DFT results

At the r2SCAN-D4/SMD//B3LYP-D4 with 12 explicit outer waters level, the reaction [ZnF₂(H₂O)₄] ⇌ [ZnF₂(OH)(H₂O)]⁻ + 2 H₂O + H⁺ in aqueous solution (remark: the same calculation in ωB97M-V/SMD missed its lab check; the method's mean absolute error on like measurements is 2.6 log units) shows a pK_a at 25 °C of 9.3.
According to PBE0-D3(BJ)/SMD//B3LYP-D4 with 12 explicit outer waters, the aqueous-phase conversion of [MnF₃(H₂O)₃]⁻ to [MnF₃(OH)(H₂O)₂]²⁻ with release of H⁺ (remark: the same calculation in ωB97M-V/SMD missed its lab check; the method's mean absolute error on like measurements is 2.2 log units) has a pK_a at 25 °C of 10.9.
At the DLPNO-CCSD(T)/CBS//B3LYP-D4 plus ωB97M-V/SMD solvation with no outer waters and a literature proton hydration energy level, the reaction [Al(HO₂)(H₂O)₅]²⁺ ⇌ [Al(HO₂)(OH)(H₂O)₄]⁺ + H⁺ in aqueous solution (ligand, in any protonation state: peroxide) (remark: the same calculation in ωB97M-V/SMD missed its lab check; the method's mean absolute error on like measurements is 4.4 log units) shows a pK_a at 25 °C of 1.3.
According to PBE0-D3(BJ)/SMD//B3LYP-D4 with 12 explicit outer waters, the aqueous-phase conversion of [CdF₃(H₂O)₃]⁻ to [CdF₃(OH)(H₂O)₂]²⁻ with release of H⁺ (remark: the same calculation in ωB97M-V/SMD missed its lab check; the method's mean absolute error on like measurements is 2.2 log units) has a pK_a at 25 °C of 11.8.
At the LC-ωPBE-D3(BJ)/SMD//B3LYP-D4 with no outer waters and a literature proton hydration energy level, C₆H₅O₂⁻ = C₆H₄O₂²⁻ + H⁺ in water (ligand, in any protonation state: catecholate) (remark: the same calculation in ωB97M-V/SMD missed its lab check; the method's mean absolute error on like measurements is 3.8 log units) shows a pK_a at 25 °C of 24.5.
According to PBE0-D3(BJ)/SMD//B3LYP-D4 with 12 explicit outer waters, the aqueous equilibrium [Sc(NH3)(H2O)7]³⁺ ⇌ [Sc(NH3)(OH)(H2O)4]²⁺ + 2 H2O + H⁺ (remark: the same calculation in ωB97M-V/SMD missed its lab check; the method's mean absolute error on like measurements is 2.2 log units) has a pK_a at 25 °C of -3.5.
According to LC-ωPBE-D3(BJ)/SMD//B3LYP-D4 with no outer waters and a literature proton hydration energy, the aqueous equilibrium [Zn(C2H5O7P2)(H2O)4]⁻ ⇌ [Zn(C2H4O7P2)(H2O)3]²⁻ + H2O + H⁺ (ligand, in any protonation state: 1-hydroxyethane-1,1-diphosphonate) (remark: the same calculation in ωB97M-V/SMD missed its lab check; the method's mean absolute error on like measurements is 4.1 log units) has a pK_a at 25 °C of 10.6.
At the PBE0-D3(BJ)/SMD//B3LYP-D4 with no outer waters and a literature proton hydration energy level, the reaction [Ge(H₃SiO₄)(OH)₃] + H₂O ⇌ [Ge(H₃SiO₄)(OH)₄]⁻ + H⁺ in aqueous solution (ligand, in any protonation state: silicate) (remark: the same calculation in ωB97M-V/SMD missed its lab check; the method's mean absolute error on like measurements is 4.1 log units) shows a pK_a at 25 °C of 9.9.
According to r2SCAN-D4/SMD//B3LYP-D4 with no outer waters and a literature proton hydration energy, the reaction [Mn(C₃H₄N₂)(H₂O)₅]²⁺ ⇌ [Mn(C₃H₄N₂)(OH)(H₂O)₄]⁺ + H⁺ in aqueous solution (ligand, in any protonation state: pyrazole) (remark: the same calculation in ωB97M-V/SMD missed its lab check; the method's mean absolute error on like measurements is 4.0 log units) has a pK_a at 25 °C of 9.7.
At the PBE0-D3(BJ)/SMD//B3LYP-D4 with 12 explicit outer waters level, the aqueous equilibrium [V(OH)(H2O)5]²⁺ ⇌ [V(OH)2(H2O)4]⁺ + H⁺ (remark: the same calculation in ωB97M-V/SMD missed its lab check; the method's mean absolute error on like measurements is 2.2 log units) shows a pK_a at 25 °C of 2.6.
At the r2SCAN-D4/SMD//B3LYP-D4 with 12 explicit outer waters level, HCO₃⁻ = CO₃²⁻ + H⁺ in water (ligand, in any protonation state: carbonate) (remark: the method's mean absolute error on like measurements is 2.0 log units) shows a pK_a at 25 °C of 9.3.
According to ωB97M-V/SMD//B3LYP-D4 with 12 explicit outer waters, the reaction [Al(NO₃)(H₂O)₅]²⁺ ⇌ [Al(NO₃)(OH)(H₂O)₄]⁺ + H⁺ in aqueous solution (ligand, in any protonation state: nitrate) (remark: this method missed its lab check; the method's mean absolute error on like measurements is 1.6 log units) has a pK_a at 25 °C of 4.5 and a standard molar Gibbs energy of reaction at 25 °C of 25.9 kJ mol⁻¹.
According to r2SCAN-D4/SMD//B3LYP-D4 with 12 explicit outer waters, the aqueous-phase conversion of [Pt(OH)₃(H₂O)]⁻ to [Pt(OH)₄]²⁻ with release of H⁺ (remark: the same calculation in ωB97M-V/SMD missed its lab check; the method's mean absolute error on like measurements is 2.6 log units) has a pK_a at 25 °C of 8.3.
According to ωB97M-V/SMD//B3LYP-D4 with 12 explicit outer waters, the dissociation C₆H₆O₂ ⇌ C₆H₅O₂⁻ + H⁺ in water (ligand, in any protonation state: catecholate) (remark: the method's mean absolute error on like measurements is 1.1 log units) has a pK_a at 25 °C of 9.5 and a standard molar Gibbs energy of reaction at 25 °C of 54.4 kJ mol⁻¹.
According to ωB97M-V/C-PCM//B3LYP-D4 with no outer waters and a literature proton hydration energy, the reaction [Ge(C₂O₄)(OH)₂(H₂O)₂](aq) ⇌ [Ge(C₂O₄)(OH)₃(H₂O)]⁻(aq) + H⁺(aq) (ligand, in any protonation state: oxalate) (remark: the same calculation in ωB97M-V/SMD missed its lab check) has a pK_a at 25 °C of -6.4.
At the LC-ωPBE-D3(BJ)/SMD//B3LYP-D4 with no outer waters and a literature proton hydration energy level, the aqueous equilibrium [AlF3(H2O)3] ⇌ [AlF3(OH)]⁻ + 2 H2O + H⁺ (remark: the same calculation in ωB97M-V/SMD missed its lab check; the method's mean absolute error on like measurements is 4.1 log units) shows a pK_a at 25 °C of 0.6.
At the ωB97M-V/SMD//B3LYP-D4 with no outer waters and a literature proton hydration energy level, the reaction [Ga(C₄H₅O₆)(H₂O)₅]²⁺ ⇌ [Ga(C₄H₄O₆)(H₂O)₄]⁺ + H₂O + H⁺ in aqueous solution (ligand, in any protonation state: L-tartrate) (remark: this method missed its lab check; the method's mean absolute error on like measurements is 4.1 log units) shows a pK_a at 25 °C of -6.9 and a standard molar Gibbs energy of reaction at 25 °C of -39.6 kJ mol⁻¹.
At the LC-ωPBE-D3(BJ)/SMD//B3LYP-D4 with no outer waters and a literature proton hydration energy level, the loss of H⁺ from [SnF(H₂O)₃]⁺ to give [SnF(OH)(H₂O)₂] in water (remark: the same calculation in ωB97M-V/SMD missed its lab check; the method's mean absolute error on like measurements is 4.1 log units) shows a pK_a at 25 °C of 3.9.
According to LC-ωPBE-D3(BJ)/SMD//B3LYP-D4 with no outer waters and a literature proton hydration energy, the aqueous equilibrium [CdF3(H2O)2]⁻ ⇌ [CdF3(OH)]²⁻ + H2O + H⁺ (remark: the same calculation in ωB97M-V/SMD missed its lab check; the method's mean absolute error on like measurements is 4.1 log units) has a pK_a at 25 °C of 13.9.
According to r2SCAN-D4/SMD//B3LYP-D4 with no outer waters and a literature proton hydration energy, the aqueous equilibrium [In(C10H12N2O8)(H2O)2]⁻ ⇌ [In(C10H12N2O8)(OH)]²⁻ + H2O + H⁺ (ligand, in any protonation state: ethylenediaminetetraacetate) (remark: the same calculation in ωB97M-V/SMD missed its lab check; the method's mean absolute error on like measurements is 4.0 log units) has a pK_a at 25 °C of 7.6.
At the DLPNO-CCSD(T)/CBS//B3LYP-D4 plus ωB97M-V/SMD solvation with no outer waters and a literature proton hydration energy level, the reaction [TiO(OH)₃]⁻ + H₂O ⇌ [TiO(OH)₄]²⁻ + H⁺ in aqueous solution (remark: the same calculation in ωB97M-V/SMD missed its lab check; the method's mean absolute error on like measurements is 4.4 log units) shows a pK_a at 25 °C of 20.4.
At the PBE0-D3(BJ)/SMD//B3LYP-D4 with no outer waters and a literature proton hydration energy level, the dissociation C₆H₈O₇ ⇌ C₆H₇O₇⁻ + H⁺ in water (ligand, in any protonation state: citrate) (remark: the same calculation in ωB97M-V/SMD missed its lab check; the method's mean absolute error on like measurements is 3.8 log units) shows a pK_a at 25 °C of 5.4.
According to PBE0-D3(BJ)/SMD//B3LYP-D4 with no outer waters and a literature proton hydration energy, the reaction [MoO(H₂O)₅]²⁺ ⇌ [Mo(OH)₃(H₂O)₃]⁺ + H⁺ in aqueous solution (remark: the same calculation in ωB97M-V/SMD missed its lab check; the method's mean absolute error on like measurements is 4.1 log units) has a pK_a at 25 °C of -0.8.
At the LC-ωPBE-D3(BJ)/SMD//B3LYP-D4 with no outer waters and a literature proton hydration energy level, the reaction [MoO₂(H₂O)₄]²⁺ ⇌ [MoO₂(OH)(H₂O)₃]⁺ + H⁺ in aqueous solution (remark: the same calculation in ωB97M-V/SMD missed its lab check; the method's mean absolute error on like measurements is 4.1 log units) shows a pK_a at 25 °C of -10.8.
According to PBE0-D3(BJ)/SMD//B3LYP-D4 with 12 explicit outer waters, the acid dissociation equilibrium [Ga(C₃H₄N₂)(H₂O)₅]³⁺ ⇌ [Ga(C₃H₄N₂)(OH)(H₂O)₄]²⁺ + H⁺ in water (ligand, in any protonation state: imidazole) (remark: the same calculation in ωB97M-V/SMD missed its lab check; the method's mean absolute error on like measurements is 2.2 log units) has a pK_a at 25 °C of 1.3.
According to ωB97M-V/C-PCM//B3LYP-D4 with no outer waters and a literature proton hydration energy, HSO₃⁻ = SO₃²⁻ + H⁺ in water (ligand, in any protonation state: sulfite) (remark: the same calculation in ωB97M-V/SMD missed its lab check) has a pK_a at 25 °C of 17.7.
According to ωB97M-V/SMD//B3LYP-D4 with 12 explicit outer waters, the reaction [TeOF₅]⁻ + H₂O ⇌ [TeOF₅(OH)]²⁻ + H⁺ in aqueous solution (remark: this method missed its lab check; the method's mean absolute error on like measurements is 1.6 log units) has a pK_a at 25 °C of 8.0 and a standard molar Gibbs energy of reaction at 25 °C of 45.6 kJ mol⁻¹.
At the ωB97M-V/SMD//B3LYP-D4 with 12 explicit outer waters level, the reaction [Hf(C₆H₅O₇)(OH)(H₂O)₃](aq) ⇌ [Hf(C₆H₅O₇)(OH)₂(H₂O)₂]⁻(aq) + H⁺(aq) (ligand, in any protonation state: citrate) (remark: this method missed its lab check; the method's mean absolute error on like measurements is 1.6 log units) shows a pK_a at 25 °C of 6.9 and a standard molar Gibbs energy of reaction at 25 °C of 39.4 kJ mol⁻¹.
According to ωB97M-V/SMD//B3LYP-D4 with 12 explicit outer waters, the aqueous equilibrium C10H17N2O8⁺ ⇌ C10H16N2O8 + H⁺ (ligand, in any protonation state: ethylenediaminetetraacetate) (remark: the method's mean absolute error on like measurements is 1.1 log units) has a pK_a at 25 °C of 3.5 and a standard molar Gibbs energy of reaction at 25 °C of 20.2 kJ mol⁻¹.
At the ωB97M-V/SMD//B3LYP-D4 with no outer waters and a literature proton hydration energy level, the aqueous equilibrium C2H10N2²⁺ ⇌ C2H9N2⁺ + H⁺ (ligand, in any protonation state: ethylenediamine) (remark: this method missed its lab check; the method's mean absolute error on like measurements is 3.0 log units) shows a pK_a at 25 °C of 2.6 and a standard molar Gibbs energy of reaction at 25 °C of 14.9 kJ mol⁻¹.
At the ωB97M-V/SMD//B3LYP-D4 with 12 explicit outer waters level, the aqueous equilibrium [CoF5(H2O)]²⁻ ⇌ [CoF5(OH)]³⁻ + H⁺ (remark: this method missed its lab check; the method's mean absolute error on like measurements is 1.6 log units; a species may have a lower form) shows a pK_a at 25 °C of 10.5 and a standard molar Gibbs energy of reaction at 25 °C of 59.9 kJ mol⁻¹.
According to LC-ωPBE-D3(BJ)/SMD//B3LYP-D4 with no outer waters and a literature proton hydration energy, the reaction [Ru(H₂PO₄)(H₂O)₅]²⁺ ⇌ [Ru(HPO₄)(H₂O)₅]⁺ + H⁺ in aqueous solution (ligand, in any protonation state: phosphate) (remark: the same calculation in ωB97M-V/SMD missed its lab check; the method's mean absolute error on like measurements is 4.1 log units) has a pK_a at 25 °C of -1.5.